Simulation summary

With GGA-PBEsol, we obtain for the band of the Si-O stretch of OH bonded to Mo and Si (mixed with the bend of OH bonded to Si; motion of the slab's own bonds; 2 modes per cell) at the reacting site after the step Mo(CO)6 → Mo(CO)5* + CO on α-cristobalite SiO2(101) with a single-silanol density of 4.9 nm⁻² (1.6 nm² cell) (remark: not checked against measurements; the product may have lower forms) an infrared intensity I⊥ (per cell, field perpendicular to the surface plane) of 130 km/mol.